crystal  space group  theory  εs  measured
Na3Li3Lu4O9  R3m  HSE06 hybrid DFT  17.9  -
BaGa3AlThN6  P1, No. 1  r2SCAN meta-GGA  18.6  -
BiTiF7  P2_1, No. 4  r2SCAN meta-GGA  18.9  -
Cs3Hf3Ge3TaO16  R3m, No. 160  r²SCANh  8.4  -
orthorhombic perovskite yttrium orthoscandate  -  r2SCAN meta-GGA  26.3  YScO3 (amorphous): static permittivity 17 (film)
thortveitite (Sc2Si2O7)  C2/m  r2SCAN meta-GGA  9.8  -
Ba13La2Ti16O48  R3m, No. 160  r2SCAN meta-GGA  64.1  -
Na3(CN2)(N3)  Pm-3m, No. 221  r2SCAN meta-GGA  6.0  -
HfO2  C2/m  PBE0  11.8  HfO2 (phase not stated): static permittivity 25 (298 K)
TaOBr3  C2/m  r2SCAN meta-GGA  28.6  -
LiMgTiNbO6  R3, No. 146  r²SCANh  19.3  -
CuSi2P3  Cmc2_1, No. 36  HSEsol  12.3  -
ordered Zr0.25Ti0.75O2  P2/c, No. 13  HSE06 hybrid DFT  47.9  -
BaBiO2I  Pnma  HSE06+D3  15.0  -
scandium orthotantalate  P2_1/c, No. 14  r2SCAN meta-GGA  64.5  -
Na4Cu2TiSnO8  P-1  r²SCAN+U, with HSE06's ε∞  14.7  -
MgTe  Fm-3m  HSEsol  22.2  MgTe (β, wurtzite, P63mc): static permittivity 6.1
lutetium orthoborate  P6_3/m, No. 176  PBE0  8.9  -
HfNb2O7  C2/c, No. 15  HSE06 hybrid DFT  33.9  -
zinc metasilicate  R3c, No. 161  r2SCAN meta-GGA  23.9  -
Sr3P2  I-42d  r²SCAN+rVV10  17.7  -
CuBe4O5  P-4m2, No. 115  r²SCAN+U, with HSE06's ε∞  7.2  -
sodium holmium tetrafluoride  P4/nbm, No. 125  r²SCAN0  8.1  -
Li4Al2Ti5Nb4O25  P1  r2SCAN meta-GGA  32.0  -